We ran HSE06 hybrid DFT on BiLuO3 [R3c] and found that its electron Fermi-surface complexity factor calculated with the HSE06 hybrid functional is 2.7, its minimum eigenvalue of the electron effective mass tensor at the HSE06 level is 0.89 m0, its largest principal electron effective mass (HSE06) is 0.90 m0, its minimum same-k energy spacing from the lowest conduction band to the next near the conduction band minimum in HSE06 is 0.27 eV, its assured electron complexity factor (HSE06) is 2.7 and its assured electron DOS mass mde calculated with the HSE06 hybrid functional is 1.71 m0.
We ran HSE06 hybrid DFT on Ga2SiS [I-42d] and found that its electron Fermi-surface complexity factor calculated with the HSE06 hybrid functional is 3.9, its minimum eigenvalue of the electron effective mass tensor at the HSE06 level is 0.36 m0, its largest principal electron effective mass (HSE06) is 0.53 m0, its minimum same-k energy spacing from the lowest conduction band to the next near the conduction band minimum in HSE06 is 0.00 eV, its assured electron complexity factor (HSE06) is 1.9 and its assured electron DOS mass mde calculated with the HSE06 hybrid functional is 0.59 m0.
When InAlSb2 [P-4m2] is calculated with HSE06 hybrid DFT, the electron Fermi-surface complexity factor calculated with the HSE06 hybrid functional is 1.3, the minimum eigenvalue of the electron effective mass tensor at the HSE06 level is 0.10 m0, the largest principal electron effective mass (HSE06) is 0.13 m0, the minimum same-k energy spacing from the lowest conduction band to the next near the conduction band minimum in HSE06 is 0.25 eV, the assured electron complexity factor (HSE06) is 0.9 and the assured electron DOS mass mde calculated with the HSE06 hybrid functional is 0.07 m0.
When ZnWN2 [P63/mmc] is calculated with HSE06 hybrid DFT, the electron Fermi-surface complexity factor calculated with the HSE06 hybrid functional is 6, the minimum eigenvalue of the electron effective mass tensor at the HSE06 level is 0.36 m0, the largest principal electron effective mass (HSE06) is 0.54 m0, the minimum same-k energy spacing from the lowest conduction band to the next near the conduction band minimum in HSE06 is 1.3 eV, the assured electron complexity factor (HSE06) is 6 and the assured electron DOS mass mde calculated with the HSE06 hybrid functional is 1.53 m0.